{"compound": "Hg2ZnO3 (mercury zinc oxide)", "space_group": "P2_1/c", "method": "r2SCAN+rVV10", "atomic volume [Å3/atom]": 14.0}
{"compound": "Y3IrO6 (yttrium iridium oxide)", "space_group": "R-3", "method": "DFT-r2SCAN", "atomic volume [Å3/atom]": 13.5}
{"compound": "ZrV3O9 (zirconium vanadium oxide)", "space_group": "Cc", "method": "r2SCAN+U", "atomic volume [Å3/atom]": 17.0}
{"compound": "Sc2W", "space_group": "P4/nmm", "method": "DFT-r2SCAN", "atomic volume [Å3/atom]": 21.9}
{"compound": "AlHf2O3 (aluminum hafnium oxide)", "space_group": "P6_3/mmc", "method": "DFT-r2SCAN", "atomic volume [Å3/atom]": 12.8}
{"compound": "CuHfF2", "space_group": "I-4", "method": "DFT-r2SCAN", "atomic volume [Å3/atom]": 12.9}
{"compound": "ordered Sc0.4Ga0.6N", "space_group": "P6_3/mmc", "method": "DFT-r2SCAN", "atomic volume [Å3/atom]": 11.9}
{"compound": "Co2Zn3Sb4", "space_group": "P21", "method": "r2SCAN+rVV10", "atomic volume [Å3/atom]": 18.6}